Simulation summary

[DFT (r2SCAN)] NaCl-type tin arsenide: minimum over directions of the r2SCAN phonon-limited resistivity ρ at 300 K = 9.36 μΩ cm, ρ_max/ρ_min over crystal directions in r2SCAN = 1.00, electrical resistivity due to phonon scattering at 77 K, calculated with Ziman's formula and the r2SCAN functional = 1.69 μΩ cm, temperature coefficient of the phonon-limited resistivity at 300 K in r2SCAN = 0.351 % per K, Drude mean free time of electrons at 300 K from the r2SCAN functional = 6.7 fs, plasma energy ħω_p (r2SCAN) = 8.80 eV